First-principles data

Within rev-vdW-DF2, solid In2(tmeda)(Me)6 (molecular crystal, space group P21/c, 2 formula units per primitive cell, hypothetical packing copied from the Ga analogue) (remark: this method missed its lab check on differences between like compounds; melting and decomposition are ignored; this method overstates metal-organics' vapor pressures, on average over tenfold; the real compound may be bridged, and far less volatile; a very soft mode may overstate the entropy and pressure; this functional's sublimation energies depend on the pseudopotentials) is found to have a log10(p_vap/Pa) at 25 °C of -1.0, a log10(p_vap/Pa) at 75 °C of 1.8, a log10(p_vap/Pa) at 125 °C of 4.0 and a temperature at which the vapour pressure of the solid reaches 1 Torr of 354 K. solid Ni(C4H7N2O2)2 (C4H7N2O2 has SMILES CC(=N[O-])C(C)=NO) (molecular crystal, space group C2/c) was studied in r2SCAN+rVV10//rev-vdW-DF2 (remark: the same calculation in rev-vdW-DF2 missed its lab check on differences between like compounds; melting and decomposition are ignored; the crystal has an imaginary mode), where its log10(p_vap/Pa) at 25 °C equals -12.1, its log10(p_vap/Pa) at 200 °C equals -1.6, its log10(p_vap/Pa) at 250 °C equals 0.1, its log10(p_vap/Pa) at 300 °C equals 1.5 and its temperature at which the vapour pressure of the solid reaches 1 Torr equals 601 K.